Calculated properties

Ba₂ZnSn in Fm3̄m, No. 225
functional: DFT-r2SCAN
states at Fermi level with spin-orbit coupling: 0.03 per eV per atom

Rh₃Sn in Pm3̄m, No. 221
functional: DFT-r2SCAN
states at Fermi level with spin-orbit coupling: 0.90 per eV per atom

Ir₂B₃ in C2/m, No. 12
functional: DFT-r2SCAN
states at Fermi level with spin-orbit coupling: 0.28 per eV per atom
cohesive energy with spin-orbit coupling: 6.36 eV/atom

Na4NpTa3N8 in R-3m
functional: DFT-r2SCAN
states at Fermi level with spin-orbit coupling: 0.19 per eV per atom

Ti₃NiIr₂GaAl₂ in Amm2, No. 38
functional: DFT-r2SCAN
states at Fermi level with spin-orbit coupling: 0.19 per eV per atom

Nb2AuAl3 in P63/mmc
functional: DFT-r2SCAN
states at Fermi level with spin-orbit coupling: 0.29 per eV per atom

HfTe in I4₁md, No. 109
functional: DFT-r2SCAN
states at Fermi level with spin-orbit coupling: 0.06 per eV per atom

Cu2MnSbO4 in P-3m1
functional: r²SCAN+U
states at Fermi level with spin-orbit coupling: 0.27 per eV per atom